DFT results

a-In–Ga–Zn–O with cation ratio In:Ga:Zn = 1:1:2, In atom (bonded to 6 O; 2.66 Å from the defect) at interstitial H (charge +1; as a hydroxyl; nearest metals Zn at 2.4 Å, Zn at 2.4 Å, Zn at 2.5 Å, In at 2.7 Å and Zn at 2.8 Å); r2SCAN (remark: not checked against measurements; a learned potential made the glass; includes a lasting rearrangement of the glass; without the cell's charged background, about 0.2 eV higher per unit of positive charge; with the core hole its sign may differ); In 1s BE shift (initial state only) vs. mean In BE of the defect-free film: 0.25 eV; change in the atom's initial-state In 1s binding energy on introducing the defect: -0.03 eV
hydrogenated a-Si containing 10 atomic percent hydrogen (represented by H12Si108), reaction Si-H + NH3 → Si-NH2 + H2 of one molecule with one Si-H bond, reacting bond 1.5 Å long, chosen for a low transition-state energy, attacked atom Si bonded to H (1.50 Å) and three Si (2.32, 2.36, 2.37 Å), leaving atom H bonded to 1 Si; PBE0-D3(BJ) on r2SCAN+rVV10 geometries (remark: barely checked against measurements; a learned potential made the glass; some cells of the glass have a lower form; probably about 0.2 eV too low, to judge by coupled cluster on molecules; the highest of 2 saddles); relative TS energy ΔE_TS (w.r.t. the gas-phase reactant and guest-free glass): 0.54 eV